Calculated properties

* Sb substituting for Si at the metastable form of the coincidence interface of tetragonal MoSi₂(110) with O-terminated α-quartz SiO₂(0001), substituting on the most compressed Si site, one solute atom per 1.59 nm², matched at 9:7 surface cells, rotated by 19°, SiO₂ strained by 4.4% and 4%: DFT (r2SCAN) (remark: not checked against measurements; an idealized interface, with no sites tried inside the SiO2; the partner has distorted; the clean interface may be only metastable; the host has moments that may be an artifact) solute binding energy relative to a substitutional site in bulk MoSi₂, negative if bound -0.02 eV
* ruthenium substituting for silicon at the (211) twin boundary in C11b MoSi₂, solute swapped for a Si atom 1.6 Å from the plane of the boundary, one per 0.85 nm² of boundary area: DFT (r2SCAN) (remark: not checked against measurements; may not be fully relaxed; the solute relaxes over 1 Å off that site) solute binding energy relative to a substitutional site in bulk MoSi₂, negative if bound -1.87 eV